Simulation summary

| compound | space group | system | method | result |
|---|---|---|---|---|
| GaAl$_2$As$_3$ | Imm2 | at 4 GPa | B3PW91 | calculated minimum direct band gap 2.859 eV |
| AgZn$_5$ | P-62m | - | HISS | density of states within about 0.4 eV of the Fermi energy 0.139 states/eV per atom |